Relaxed structures from a DFT study of interstitial O near the interface of amorphous HfO2 on amorphous InGa3Zn2O8

They can include metastable forms and reference structures, such as a clean host or a free molecule. Learned potentials proposed many of the starting structures, and made any amorphous part.

A periodic cell (Ga30Hf40In10O161Zn20), relaxed in r2SCAN:
261
Lattice="11 0 0 0 11 0 0 0 25.96" pbc="T T T"
O 6.303 8.359 0.025
Ga 0.868 4.833 0.205
O 0.628 1.314 0.361
Ga 1.813 9.324 0.553
O 4.267 10.995 0.647
O 4.515 5.734 0.764
O 0.587 7.979 0.765
O 3.464 8.45 0.915
Zn 4.779 1.881 0.979
O 10.273 5.8 0.974
In 9.707 2.456 1.088
O 7.679 9.95 1.343
Zn 7.272 0.871 1.687
O 1.83 5.48 1.711
O 7.181 5.861 1.735
Zn 7.098 7.959 1.814
In 9.765 9.827 1.814
O 0.992 10.342 1.916
Ga 1.383 1.272 2.103
Zn 5.698 4.578 2.117
Ga 4.483 9.76 2.067
O 3.15 2.007 2.186
O 6.22 2.623 2.15
O 0.574 3.019 2.35
Ga 0.489 6.759 2.267
O 9.1 7.754 2.331
O 9.318 0.874 2.456
In 3.462 6.759 2.523
O 8.9 3.724 2.597
Zn 2.618 3.83 2.629
Ga 8.896 5.608 2.567
O 5.741 0.069 2.946
O 5.212 8.083 2.881
O 1.694 7.866 3.11
O 4.189 4.853 3.384
O 3.281 10.185 3.403
O 10.63 5.76 3.606
Zn 4.016 0.998 3.653
Zn 7.538 2.9 3.673
Ga 1.464 9.654 3.717
Ga 0.178 4.017 3.881
O 1.163 0.78 4.046
O 10.274 9.678 3.951
O 8.151 6.096 4.306
Ga 6.85 10.737 4.356
In 10.077 0.801 4.488
In 9.121 7.956 4.506
O 7.208 8.968 4.54
O 1.941 3.905 4.627
Ga 5.533 8.085 4.718
O 8.05 1.101 4.918
O 3.253 6.735 4.906
O 6.452 3.714 5.003
O 10.267 2.951 5.062
Ga 3.389 4.954 5.175
O 3.826 1.504 5.496
O 1.472 9.22 5.532
Ga 7.103 5.311 5.566
O 5.891 6.679 5.819
O 6.014 0.213 5.891
O 4.341 8.948 5.942
In 1.756 1.451 5.973
Zn 5.093 2.877 6.136
Ga 2.682 8 6.062
O 9.682 7.962 6.507
O 10.757 0.363 6.566
Ga 4.368 10.758 6.553
Ga 7.467 1.043 6.788
Ga 10.376 3.478 6.817
O 4.068 4.432 6.821
Zn 0.005 9.364 6.753
O 8.02 5.087 7.168
O 10.598 5.234 7.219
O 2.702 0.04 7.303
O 0.995 2.752 7.376
O 6.336 2.307 7.535
Zn 5.609 7.576 7.481
O 9.098 2.351 7.609
Ga 9.164 6.559 7.609
O 2.066 7.483 7.734
O 6.106 9.444 7.854
O 8.328 10.815 7.94
Ga 9.955 0.706 8.25
Zn 0.958 5.919 8.301
O 5.221 10.536 8.284
O 7.564 7.428 8.36
In 7.673 3.615 8.664
O 0.4 9.824 8.709
Ga 4.212 4.671 8.756
O 4.571 6.682 8.855
Ga 7.692 9.247 8.859
Ga 2.222 10.33 8.905
Zn 1.789 2.629 9.045
Zn 5.453 1.568 9.14
O 3.789 2.855 9.142
O 10.267 6.866 9.231
Ga 2.889 7.389 9.461
O 5.999 4.619 9.56
O 2.417 5.448 9.586
O 3.428 9.174 9.696
O 1.992 0.775 9.996
Ga 10.8 8.652 10.045
O 9.943 1.041 10.091
O 7.172 2.052 10.079
In 6.373 6.637 10.147
O 9.042 9.283 10.2
O 8.862 4.181 10.434
O 6.471 8.928 10.42
O 1.37 7.774 10.637
O 4.888 0.683 10.736
Ga 9.568 5.886 10.7
Ga 4.856 9.865 10.739
O 1.155 3.145 10.778
Ga 8.306 0.94 11.009
Zn 0.533 0.444 11.168
In 3.37 1.989 11.213
O 8.155 6.863 11.236
Ga 1.871 4.804 11.42
Zn 7.252 3.482 11.551
O 3.576 4.028 11.681
O 10.993 5.315 11.703
Ga 7.956 8.809 11.714
O 5.126 6.707 11.837
O 0.173 9.61 11.886
In 10.294 3.13 12.011
O 7.73 10.683 12.22
O 8.368 2.107 12.5
Ga 4.766 5.086 12.504
Ga 1.182 8.04 12.521
O 4.6 9.388 12.462
O 2.143 6.321 12.837
O 2.877 0.95 12.945
O 0.025 1.296 12.851
O 6.256 4.133 12.97
Zn 5.731 8.019 13.23
O 1.334 3.736 13.344
O 10.624 7.413 13.422
O 7.621 8.264 13.416
Zn 10.412 10.402 13.478
Zn 3.493 10.223 13.678
O 9.744 4.178 13.815
Hf 0.272 5.517 13.877
Hf 7.448 0.795 14.096
Hf 1.613 1.961 14.103
O 2.154 8.62 14.082
O 4.323 5.253 14.353
Zn 8.96 7.47 14.554
O 5.766 2.02 14.699
Hf 3.201 6.916 14.731
O 8.955 10.666 14.742
Hf 5.742 4.011 15.038
O 4.943 7.933 14.996
O 0.549 10.759 15.073
O 8.509 2.125 15.34
O 6.152 10.613 15.29
O 1.679 5.664 15.378
O 3.087 2.472 15.502
O 7.333 5.056 15.585
O 10.084 5.952 15.616
O 3.325 10.589 15.565
O 0.466 2.159 15.774
Hf 9.138 4.09 15.802
Hf 9.978 0.837 16.115
Hf 4.633 1 16.118
O 7.968 7.881 16.171
Hf 1.589 9.449 16.175
Hf 6.186 8.859 16.448
O 2.721 7.662 16.623
O 0.011 8.102 16.718
O 5.421 3.923 17.027
O 10.968 4.105 17.047
Hf 0.695 6.197 17.087
Hf 1.856 2.988 17.16
O 10.133 10.375 17.517
O 5.965 1.192 17.628
O 5.491 7.171 17.564
O 8.448 4.26 17.715
Hf 6.858 5.617 17.807
Hf 9.152 8.486 17.756
O 9.537 1.82 17.893
O 3.512 1.864 17.897
O 7.51 9.69 17.922
O 2.166 10.086 17.916
O 2.193 4.824 18.024
O 4.964 9.692 17.961
Hf 3.699 8.069 18.454
O 1.063 1.79 18.577
O 8.247 6.835 18.688
Hf 5.29 2.832 18.81
Hf 10.065 3.636 18.896
O 10.758 5.756 18.906
O 1.665 7.508 19.002
Hf 6.411 10.921 19.236
Hf 10.07 0.406 19.271
Hf 2.676 0.499 19.329
O 6.078 4.761 19.421
O 10.144 8.429 19.56
O 3.846 6.447 19.692
O 6.926 2.083 19.805
Hf 1.787 5.617 19.933
O 4.633 0.921 20.005
O 3.259 9.404 20.115
O 8.363 10.796 20.141
O 0.781 10.78 20.183
O 0.728 3.9 20.33
O 8.855 4.512 20.256
O 4.191 3.43 20.437
Hf 9.469 6.486 20.448
O 9.853 2.078 20.476
Hf 0.979 8.764 20.528
O 6.146 9.732 20.959
O 2.361 1.604 21.144
Hf 4.748 5.306 21.187
Hf 7.634 3.237 21.29
O 0.416 6.78 21.276
O 8.061 7.672 21.325
Hf 0.555 2.295 21.54
O 2.663 5.576 21.759
Hf 8.112 9.612 21.824
Hf 4.373 9.025 21.879
O 10.273 9.479 21.937
Hf 4.212 1.993 22.003
O 6.646 4.878 21.987
O 5.306 7.16 22.032
O 2.283 8.425 22.176
O 6.23 2.119 22.503
O 9.146 5.694 22.46
O 4.217 10.946 22.524
O 4.245 3.956 22.91
Hf 7.247 6.65 22.95
O 8.695 2.808 22.964
O 0.466 3.477 23.136
Hf 1.629 6.743 23.088
O 0.429 0.924 23.233
O 7.229 8.673 23.517
O 8.672 10.744 23.51
Hf 10.666 10.14 23.753
Hf 9.638 4.386 23.9
O 0.285 8.174 23.947
O 3.162 1.702 24.023
O 4.295 8.904 24.028
Hf 7.102 2.176 24.402
O 3.109 6.345 24.417
O 0.318 5.772 24.531
O 5.801 5.934 24.485
Hf 3.907 10.841 24.555
O 6.067 0.287 24.687
Hf 1.264 2.178 24.66
O 8.494 6.484 24.731
Hf 4.145 4.468 24.79
O 1.911 10.252 24.944
O 8.034 3.884 25.113
Hf 7.49 9.94 25.162
O 5.423 2.984 25.4
Hf 10.185 7.338 25.404
Hf 4.642 7.434 25.378
O 10.674 3.484 25.531
O 2.336 3.808 25.498
O 9.601 9.391 25.533
Zn 7.197 5.45 25.839
O 8.206 1.245 25.882

A periodic cell (Ga30Hf40In10O161Zn20, charge -1, net moment 1 μB), relaxed in r2SCAN:
261
Lattice="11 0 0 0 11 0 0 0 25.96" pbc="T T T"
Ga 0.888 4.843 0.218
O 0.634 1.307 0.391
Ga 1.836 9.338 0.53
O 4.223 0.013 0.644
O 0.833 7.826 0.587
O 4.521 5.703 0.72
O 10.271 5.742 0.917
O 3.484 8.486 0.948
Zn 4.716 1.901 0.968
In 9.743 2.42 1.097
O 7.798 9.929 1.242
Zn 7.26 0.828 1.686
O 7.247 6.012 1.705
O 1.82 5.495 1.755
Zn 7.123 8.08 1.803
In 9.81 9.914 1.879
O 1.001 10.325 1.907
Zn 5.644 4.68 2.03
O 6.133 2.711 2.086
Ga 4.445 9.784 2.101
Ga 1.41 1.278 2.153
O 3.147 2.03 2.201
Ga 0.428 6.845 2.216
O 9.61 7.78 2.221
O 0.535 2.999 2.366
O 8.873 3.735 2.508
Ga 8.935 5.588 2.488
O 9.208 0.913 2.578
Zn 2.649 3.858 2.659
In 3.369 6.816 2.688
O 5.803 0.035 2.867
O 5.149 8.042 2.852
O 1.612 7.926 3.151
O 4.22 4.932 3.412
Zn 7.431 3.024 3.492
O 3.288 10.253 3.47
O 10.601 5.757 3.585
Zn 4.122 1.025 3.771
O 7.557 8.796 3.759
Ga 1.448 9.713 3.794
Ga 0.141 4.008 3.878
O 10.371 9.72 4.029
O 1.108 0.784 4.072
O 8.14 6.121 4.247
Ga 6.759 10.472 4.34
In 9.394 7.85 4.408
Ga 6.048 7.859 4.466
In 9.979 0.81 4.618
O 1.895 4.08 4.568
O 6.607 3.607 5.038
O 3.109 6.712 5.008
O 3.494 2.319 5.109
O 10.179 2.965 5.063
O 7.929 0.609 5.202
Ga 3.445 4.934 5.221
O 5.872 9.371 5.517
O 5.271 0.766 5.609
Ga 7.192 5.23 5.552
O 5.856 6.506 5.639
O 1.555 9.309 5.64
In 1.834 1.317 6.022
Zn 5.158 2.776 6.108
Ga 2.56 7.908 6.237
O 9.661 7.984 6.461
O 10.845 0.434 6.622
Ga 4.628 10.303 6.694
Ga 10.488 3.485 6.814
O 4.229 4.434 6.827
Zn 10.973 9.392 6.764
Ga 7.153 0.708 6.912
O 4.029 8.615 7.07
O 10.523 5.263 7.165
O 3.027 0.169 7.345
O 1.175 2.861 7.264
O 7.915 5.198 7.257
Zn 5.48 7.384 7.315
O 6.431 2.293 7.535
Ga 9.091 6.631 7.589
O 9.33 2.477 7.822
O 1.753 7.406 7.823
O 8.461 10.746 7.898
O 5.984 10.597 8.015
O 7.306 7.647 8.187
Ga 9.968 0.753 8.298
Zn 0.804 5.816 8.403
In 7.729 3.574 8.667
Ga 4.268 4.634 8.742
O 0.409 9.877 8.699
Ga 7.459 9.413 8.795
Ga 2.261 10.38 8.834
O 4.471 6.579 8.877
Zn 1.751 2.697 9.018
Zn 5.433 1.517 9.069
O 3.786 2.865 9.143
O 10.102 6.879 9.223
Ga 2.774 7.378 9.41
O 6.048 4.604 9.575
O 2.288 5.44 9.632
O 3.371 9.175 9.71
O 1.944 0.811 9.934
Ga 10.716 8.709 10.009
O 7.127 2.016 10.092
In 6.287 6.67 10.07
O 9.912 1.022 10.167
O 8.932 9.296 10.151
O 6.36 8.953 10.352
O 8.827 4.158 10.499
O 4.785 0.619 10.611
O 1.258 7.797 10.62
Ga 9.487 5.886 10.717
O 1.117 3.139 10.777
Ga 4.758 9.827 10.802
Ga 8.259 0.912 11.027
Zn 0.544 0.465 11.179
In 3.35 2.001 11.151
O 8.049 6.871 11.169
Ga 1.829 4.812 11.421
Zn 7.179 3.461 11.533
O 3.547 4.031 11.676
O 10.933 5.328 11.698
Ga 7.892 8.81 11.66
O 5.108 6.722 11.828
O 0.112 9.645 11.877
In 10.241 3.114 11.985
O 7.623 10.669 12.219
O 8.319 2.083 12.522
Ga 4.746 5.094 12.477
Ga 1.119 8.063 12.495
O 4.58 9.395 12.526
O 2.094 6.354 12.817
O 2.878 0.98 12.909
O 0.039 1.324 12.883
O 6.204 4.108 12.975
Zn 5.716 7.994 13.245
O 1.337 3.791 13.328
O 10.575 7.432 13.412
O 7.6 8.254 13.37
Zn 10.376 10.426 13.471
Zn 3.429 10.244 13.691
O 9.73 4.16 13.806
Hf 0.226 5.534 13.857
Hf 7.42 0.804 14.089
Hf 1.651 2.033 14.074
O 2.112 8.639 14.064
O 4.277 5.273 14.324
Zn 8.941 7.522 14.541
O 5.755 2.016 14.714
Hf 3.159 6.933 14.7
O 8.91 10.667 14.737
Hf 5.656 4.004 15.04
O 4.913 7.931 15
O 0.46 10.671 15.091
O 8.514 2.124 15.34
O 1.644 5.684 15.35
O 6.111 10.607 15.294
O 3.13 2.535 15.488
O 7.265 5.044 15.572
O 10.047 5.951 15.603
O 3.253 10.639 15.563
O 0.536 2.082 15.769
Hf 9.079 4.103 15.777
Hf 9.97 0.827 16.103
Hf 4.628 0.985 16.132
O 7.95 7.893 16.154
Hf 1.558 9.434 16.183
Hf 6.159 8.858 16.445
O 2.702 7.662 16.608
O 10.983 8.085 16.727
O 5.39 3.926 17.039
O 10.946 4.073 17.004
Hf 0.663 6.176 17.066
Hf 1.857 2.971 17.156
O 10.091 10.371 17.521
O 5.972 1.199 17.631
O 5.474 7.179 17.57
O 8.425 4.256 17.699
Hf 6.83 5.611 17.8
Hf 9.128 8.479 17.758
O 3.505 1.843 17.888
O 9.541 1.815 17.887
O 4.925 9.714 17.925
O 7.474 9.669 17.933
O 2.141 10.069 17.926
O 2.167 4.817 17.999
Hf 3.676 8.073 18.446
O 1.059 1.779 18.582
O 8.229 6.823 18.675
Hf 5.288 2.828 18.817
Hf 10.054 3.628 18.875
O 10.741 5.738 18.883
O 1.653 7.503 18.995
Hf 6.411 10.926 19.241
Hf 10.081 0.411 19.268
Hf 2.676 0.485 19.333
O 6.058 4.764 19.415
O 10.133 8.411 19.55
O 3.828 6.435 19.673
O 6.924 2.087 19.82
Hf 1.781 5.613 19.919
O 4.633 0.92 20.001
O 3.269 9.402 20.109
O 8.366 10.798 20.125
O 8.84 4.5 20.23
O 0.786 10.771 20.18
O 0.72 3.897 20.311
O 4.178 3.425 20.43
Hf 9.464 6.467 20.436
O 9.848 2.078 20.48
Hf 0.966 8.753 20.524
O 6.151 9.729 20.948
O 2.362 1.597 21.144
Hf 4.744 5.303 21.177
Hf 7.651 3.229 21.31
O 0.412 6.763 21.257
O 8.067 7.662 21.309
Hf 0.558 2.303 21.541
O 2.657 5.564 21.743
Hf 8.131 9.603 21.804
Hf 4.376 9.02 21.883
O 10.282 9.48 21.905
Hf 4.211 1.999 22.01
O 6.646 4.873 21.973
O 5.307 7.159 22.003
O 2.287 8.414 22.16
O 9.14 5.663 22.434
O 6.234 2.124 22.516
O 4.237 10.947 22.522
O 4.251 3.966 22.897
Hf 7.25 6.644 22.938
O 8.703 2.808 22.989
O 0.481 3.48 23.13
Hf 1.633 6.726 23.084
O 0.432 0.932 23.231
O 7.234 8.674 23.483
O 8.7 10.735 23.492
Hf 10.703 10.125 23.736
Hf 9.646 4.408 23.922
O 0.268 8.149 23.881
O 3.163 1.702 24.012
O 4.292 8.901 24.032
Hf 7.098 2.201 24.422
O 3.125 6.358 24.402
O 0.329 5.759 24.512
O 5.816 5.971 24.467
Hf 3.919 10.844 24.554
O 6.093 0.284 24.703
Hf 1.261 2.173 24.67
O 8.535 6.512 24.693
Hf 4.148 4.486 24.786
O 1.906 10.265 24.912
O 8.012 3.929 25.102
Hf 7.532 9.936 25.116
O 5.405 2.979 25.37
Hf 4.632 7.446 25.422
Hf 10.23 7.362 25.413
O 10.688 3.464 25.522
O 2.343 3.812 25.494
O 9.694 9.407 25.51
Zn 7.219 5.524 25.817
O 8.209 1.289 25.919
O 6.306 8.387 25.956

A periodic cell (Ga30Hf40In10O161Zn20), relaxed in r2SCAN:
261
Lattice="11 0 0 0 11 0 0 0 25.96" pbc="T T T"
Ga 0.918 4.874 0.224
O 0.64 1.371 0.439
Ga 1.827 9.364 0.527
O 4.192 0.053 0.642
O 0.813 7.851 0.616
O 4.496 5.742 0.688
O 10.287 5.771 0.916
Zn 4.696 1.932 0.975
In 9.716 2.399 1.016
O 3.479 8.506 0.954
O 7.824 9.968 1.196
Zn 7.243 0.816 1.685
O 7.216 6.058 1.671
O 1.794 5.501 1.828
Zn 7.042 8.188 1.786
In 9.799 9.931 1.86
O 0.977 10.344 1.899
O 6.18 2.753 2.018
Zn 5.624 4.709 1.957
Ga 4.439 9.809 2.096
Ga 1.41 1.299 2.191
O 9.575 7.757 2.245
O 3.152 2.068 2.266
Ga 8.919 5.781 2.332
Ga 0.424 6.858 2.251
O 0.596 3.065 2.45
O 9.198 0.991 2.575
O 8.932 3.839 2.567
In 3.373 6.856 2.66
O 5.787 0.04 2.842
Zn 2.597 3.896 2.814
O 5.168 8.05 2.887
O 1.602 7.938 3.164
O 4.295 5.035 3.369
O 3.254 10.254 3.448
Zn 7.395 3.04 3.451
O 10.448 5.789 3.632
Ga 10.546 3.937 3.651
O 7.578 8.927 3.672
Zn 4.063 1.029 3.78
Ga 1.429 9.72 3.787
O 10.364 9.727 3.983
O 1.081 0.777 4.084
O 7.826 6.372 4.349
Ga 6.236 7.727 4.424
In 9.338 7.923 4.426
Ga 6.626 10.477 4.41
In 9.932 0.756 4.638
O 2.591 3.674 4.852
O 6.552 3.599 4.995
O 2.833 6.553 5.018
O 10.121 2.919 5.087
O 7.891 0.581 5.228
O 3.317 2.413 5.161
Ga 3.932 5.144 5.289
O 5.156 0.641 5.468
Ga 7.067 5.21 5.613
O 5.581 6.38 5.602
O 6.006 9.187 5.591
O 1.541 9.318 5.642
In 1.783 1.141 6.082
Zn 5.165 2.643 6.101
Ga 2.499 7.858 6.217
O 9.678 7.932 6.462
O 10.807 0.353 6.614
Ga 4.667 10.224 6.656
Ga 10.49 3.421 6.838
Zn 10.988 9.315 6.827
O 4.448 4.359 6.89
Ga 7.283 0.652 6.986
O 3.994 8.562 7
O 7.891 5.157 7.244
O 10.503 5.193 7.2
O 1.142 2.736 7.279
Zn 5.481 7.399 7.306
O 3.077 0.121 7.375
O 6.452 2.208 7.51
Ga 9.089 6.582 7.591
O 9.307 2.378 7.798
O 1.716 7.419 7.839
O 8.527 10.652 7.942
O 6.022 10.548 7.973
O 7.297 7.594 8.167
Ga 10.023 0.682 8.347
Zn 0.785 5.805 8.419
In 7.74 3.516 8.665
O 0.413 9.894 8.725
Ga 4.352 4.581 8.764
Ga 7.477 9.348 8.812
O 4.483 6.533 8.87
Ga 2.296 10.349 8.871
Zn 5.434 1.453 9.048
Zn 1.779 2.69 9.025
O 3.808 2.832 9.15
O 10.092 6.857 9.216
Ga 2.773 7.332 9.413
O 6.096 4.562 9.627
O 2.268 5.429 9.639
O 3.406 9.12 9.698
O 1.966 0.788 9.949
Ga 10.727 8.709 10.044
O 7.128 1.967 10.073
In 6.285 6.644 10.09
O 9.924 1.002 10.196
O 8.94 9.251 10.172
O 6.372 8.918 10.353
O 8.839 4.127 10.478
O 4.785 0.574 10.593
O 1.262 7.794 10.625
Ga 9.485 5.861 10.714
O 1.115 3.116 10.771
Ga 4.77 9.786 10.813
Ga 8.261 0.891 11.04
Zn 0.572 0.471 11.209
In 3.377 1.977 11.161
O 8.047 6.839 11.178
Ga 1.825 4.784 11.425
Zn 7.16 3.453 11.505
O 3.555 4.016 11.659
O 10.93 5.309 11.697
Ga 7.902 8.781 11.684
O 5.093 6.714 11.829
O 0.124 9.643 11.886
In 10.231 3.103 11.984
O 7.636 10.643 12.229
O 8.296 2.079 12.516
Ga 4.736 5.083 12.483
Ga 1.125 8.053 12.504
O 4.595 9.381 12.539
O 2.098 6.344 12.819
O 2.867 0.96 12.906
O 0.022 1.323 12.893
O 6.208 4.109 12.965
O 1.348 3.782 13.317
Zn 5.718 7.968 13.257
O 10.575 7.42 13.404
O 7.602 8.223 13.388
Zn 10.371 10.415 13.477
Zn 3.435 10.233 13.694
O 9.739 4.149 13.81
Hf 0.232 5.525 13.853
Hf 7.419 0.804 14.094
Hf 1.643 2.022 14.074
O 2.113 8.634 14.068
O 4.283 5.267 14.328
Zn 8.943 7.486 14.556
O 5.752 2.02 14.712
Hf 3.16 6.927 14.704
O 8.911 10.666 14.745
Hf 5.68 4.01 15.031
O 4.912 7.926 15.009
O 0.475 10.695 15.085
O 8.505 2.126 15.341
O 6.108 10.612 15.288
O 1.648 5.674 15.35
O 3.12 2.522 15.484
O 7.286 5.053 15.567
O 10.052 5.953 15.597
O 3.258 10.632 15.564
O 0.521 2.107 15.764
Hf 9.092 4.098 15.78
Hf 9.971 0.836 16.099
Hf 4.624 0.989 16.128
O 7.946 7.884 16.166
Hf 1.558 9.444 16.179
Hf 6.165 8.868 16.439
O 2.695 7.663 16.608
O 10.98 8.096 16.717
O 5.399 3.951 17.031
O 10.951 4.089 17.009
Hf 1.858 2.985 17.147
Hf 0.668 6.191 17.058
O 10.109 10.386 17.52
O 5.976 1.221 17.623
O 5.477 7.199 17.575
O 8.432 4.272 17.703
Hf 6.842 5.634 17.788
Hf 9.133 8.497 17.752
O 9.545 1.833 17.883
O 3.507 1.859 17.885
O 4.932 9.738 17.917
O 7.483 9.693 17.918
O 2.147 10.078 17.925
O 2.175 4.827 17.997
Hf 3.683 8.093 18.435
O 1.06 1.796 18.581
O 8.24 6.841 18.676
Hf 5.294 2.852 18.802
Hf 10.06 3.646 18.873
O 10.752 5.754 18.88
O 1.66 7.519 18.988
Hf 6.416 10.947 19.223
Hf 10.093 0.435 19.261
Hf 2.679 0.503 19.325
O 6.07 4.787 19.41
O 10.141 8.427 19.544
O 3.836 6.458 19.666
O 6.927 2.109 19.816
Hf 1.792 5.629 19.904
O 4.636 0.945 19.999
O 3.28 9.423 20.102
O 8.373 10.818 20.11
O 8.852 4.521 20.236
O 0.794 10.79 20.179
O 0.724 3.919 20.32
O 4.18 3.45 20.414
Hf 9.475 6.488 20.425
O 9.852 2.097 20.487
Hf 0.976 8.772 20.506
O 6.157 9.755 20.94
O 2.361 1.619 21.144
Hf 4.756 5.328 21.156
Hf 7.657 3.252 21.298
O 0.421 6.783 21.25
O 8.073 7.684 21.297
Hf 0.562 2.332 21.541
O 2.669 5.58 21.731
Hf 8.135 9.626 21.78
Hf 4.382 9.049 21.868
O 10.286 9.499 21.894
Hf 4.217 2.021 21.983
O 6.656 4.898 21.97
O 5.314 7.185 21.996
O 2.297 8.433 22.146
O 9.153 5.694 22.442
O 6.237 2.15 22.516
O 4.237 10.976 22.517
O 4.258 3.985 22.881
Hf 7.256 6.673 22.916
O 8.693 2.849 23.001
O 0.483 3.501 23.149
Hf 1.642 6.746 23.053
O 0.429 0.965 23.245
O 7.236 8.7 23.471
O 8.703 10.762 23.471
Hf 10.707 10.152 23.713
Hf 9.655 4.434 23.919
O 0.293 8.178 23.867
O 3.16 1.735 24.014
O 4.274 8.933 24.023
Hf 7.079 2.239 24.414
O 3.126 6.381 24.386
O 0.351 5.784 24.52
O 5.815 6.003 24.452
Hf 3.915 10.876 24.544
O 6.087 0.322 24.701
Hf 1.271 2.196 24.676
O 8.546 6.535 24.699
Hf 4.14 4.514 24.761
O 1.892 10.307 24.919
Hf 7.536 9.973 25.078
O 8.046 3.934 25.155
O 5.398 3.018 25.372
Hf 10.254 7.394 25.376
Hf 4.625 7.476 25.394
O 10.702 3.506 25.543
O 2.351 3.839 25.505
O 9.708 9.431 25.491
Zn 7.206 5.546 25.774
O 8.204 1.295 25.899
O 6.285 8.443 25.939
